First-principles data

We ran GGA-PBEsol on Al3AsSb2 (P3m1) and found that its bulk modulus is 58 GPa.